Crystal; Case; Theory; Remark; Reaction energy per H of filling the vacancy from H2 gas (negative if favourable) (charge 0 when empty and 0 when filled, Fermi level at the conduction band minimum) [eV]; Reaction energy per H of filling the vacancy from H2 gas (negative if favourable) (charge +2 when empty and 0 when filled, Fermi level at the conduction band minimum) [eV]
an O vacancy holding two H in amorphous InGaZnO4 of low density (5.53 g/cm³); mean over sites; HISS; "a learned potential made the glass; not checked against measurements"; 0.05; -0.33
O vacancy that has trapped two H in amorphous In–Ga–Zn oxide of composition In:Ga:Zn = 1:1:2; average over sites; DD-PBE0; "a learned potential made the glass; not checked against measurements"; 0.11; -0.61
O vacancy that has trapped two H in amorphous In–Ga–Zn oxide of composition In:Ga:Zn = 10:1:1; average over sites; r²SCAN; "a learned potential made the glass; not checked against measurements"; 0.26; 0.65